Formula	System	Functional	Remark	Result
adsorbate-free Cu(100) surface	ordered monolayer of the thiol C12H26S (R-SH → RS* + ½ H2, R = dodecyl), 3.94 molecules/nm², 1 per cell	rev-vdW-DF2	not checked against measurements	work function of the uncoated surface 4.82 eV
α-cristobalite SiO2(101) surface with 4.9 single silanols/nm²	etch step (*O)3Si(OH) + H2O(g) → (*O)2Si(OH)2 + *OH (H2O breaking the Si-O back bond, with a neighbouring group of the surface as the proton's relay), A_cell = 1.63 nm²	r2SCAN+rVV10	-	change in the cell's outward dipole (with the products adsorbed, from the surface before the step) 0.22 e Å
the gas-phase dissociative ionization e⁻ + TiCl(NMe2) → Ti(NMe2) + Cl⁺ + 2 e⁻	-	r2SCAN-D4//ωB97X-D3(BJ)	not checked against measurements; a ground state's spin is unsure	thermochemical threshold energy at 0 K 18.20 eV
one Hf atom replacing one Si atom 3.2 Å under the Si-terminated (110) face of Mo3Si	-	RPBE on rescaled rev-vdW-DF2 geometries	the same calculation in rev-vdW-DF2 missed its lab check on pure metals	substitution energy (Hf taken from solid Hf, Si returned to solid Si) 1.85 eV
a-InGaZnO4 at a low density of 5.53 g/cm³	Ga atom (neighbours O at 1.82, 1.84 and 1.88 Å; nearest metal In at 3.09 Å; 1.93 Å from the defect) with the most spin in its sphere at an O vacancy (charge +1; the missing O was bonded to 2 In and 2 Ga; nearest metals Ga at 1.9 Å, In at 2.1 Å, Ga at 2.5 Å, In at 2.6 Å and Ga at 3.4 Å)	LAK on r2SCAN geometries	a learned potential made the glass; this form is never the stable one in HSE06	net s spin on the atom (in its PAW sphere) 0.080 electrons; net p spin on the atom (in its PAW sphere) 0.094 electrons; net d spin on the atom (in its PAW sphere) 0.007 electrons
an adlayer of SiH on Ru(10-11)	0.93 nm² cell	rev-vdW-DF2	-	mean formation energy per adsorbate (1.1 per nm², against SiH4(g) and H2(g)) -2.40 eV; mean formation energy per adsorbate (4.3 per nm², against SiH4(g) and H2(g)) -2.35 eV; mean formation energy per adsorbate (7.6 per nm², against SiH4(g) and H2(g)) -2.27 eV; mean formation energy per adsorbate (8.6 per nm², against SiH4(g) and H2(g)) -2.16 eV; mean formation energy per adsorbate (9.7 per nm², against SiH4(g) and H2(g)) -2.10 eV; mean formation energy per adsorbate (11.9 per nm², against SiH4(g) and H2(g)) -1.91 eV
amorphous HfO2 film with Ti3AlC(001) top and bottom electrodes	O atom (bonded to 1 Al at 1.87 Å and 2 Hf at 2.10 to 2.11 Å; bonded to the added Al; 2.0 Å into the amorphous HfO2 from the electrode's outer plane) at Al on Ti's site (in the electrode's outer plane) in a stack	PBEsol ΔSCF on r2SCAN geometries	atoms' shifts narrowly missed their lab check; one small model of the interface; the stack's own moments are left out; the oxide's binding energies are probably too high	core-level O 1s binding energy (from the Fermi level, calibrated to one measured line) 531.44 eV
transition state of the gas-phase ligand exchange Pt(MeCp)(CH3)3 + SiH2Cl2 → Pt(MeCp)(CH3)2Cl + SiH2ClCH3	along the singlet reaction coordinate	ωB97X-D3(BJ)	-	Pt-C distance (breaking bond) 2.71 Å; Pt-C Mayer bond order (breaking bond) 0.19; Si-Cl distance (breaking bond) 2.52 Å; Si-Cl Mayer bond order (breaking bond) 0.49; Pt-Cl distance (forming bond) 3.03 Å; Pt-Cl Mayer bond order (forming bond) 0.35